We ran r²SCAN on the (110) surface of Y2Au2In [P4/mbm] (ending in 2 In over Y) and found that its work function is 4.26 eV.
We ran r²SCAN on the (001) face of tetragonal CrPtTi2 [P4/mmm] (Pt-terminated, with Ti beneath) and found that its work function is 4.62 eV.
We ran r2SCAN+rVV10 on the (10-11) face of rhombohedral BiSb2Te4 [R-3m] (Te-terminated, with Sb, Te and Bi beneath) and found that its work function is 4.50 eV.
When the (001) face of monoclinic La5O12Ti2 [C2/m] (La-terminated, with 2 O beneath) is calculated with r²SCAN, the work function is 3.31 eV.